Computed values

At the HSE06 level, BaNiGa2 [#166] (remark: doubtful: it includes the strain energy of another functional's geometry) shows a heat of formation of -0.40 eV/atom.

According to PBEsol, Cu2Pd3O8 [#44] has a heat of formation of -0.39 eV/atom.

At the HSE06 level, the (1 0 0) surface of Au7CuAl2 [#139] (film 4.1 angstroms in thickness) (remark: doubtful) shows a workfunction of 4.68 eV.

At the LDA level, P on the S site (next to 3 Al and 1 Zn) in ZnAl5S8 [#216] (substituted fraction x = 1/32) shows a mean density of states in a window of roughly ±0.4 eV centred on EF of 0.146 states/eV per atom.

At the r2SCAN+SOC level, the (3 1 1) surface of iridium (film 3.5 angstroms in thickness) shows a workfunction of 5.22 eV. In the lab, Ir (Fm-3m) shows a work function of 5.46 eV.

At the HSE06 level, Zn on the In site in Rh3In [#139] (substituted fraction x = 1/8) (remark: doubtful: it includes the strain energy of another functional's geometry) shows a substitution energy E_sub of 0.26 eV.

At the LDA level, Ca2SnS3O [#26] (remark: doubtful: it includes the strain energy of another functional's geometry) shows a heat of formation of -1.79 eV/atom.

At the HSE06 level, Ag on the Sr site in strontium tungstate [#15] (substituted fraction x = 1/4) shows a calculated largest energy gap near the Fermi level of 3.870 eV, a calculated E_LUMO − E_HOMO of 1.412 eV, a net spin magnetisation per cell of 1 μ_B and a maximum local spin moment of 0.495 μ_B.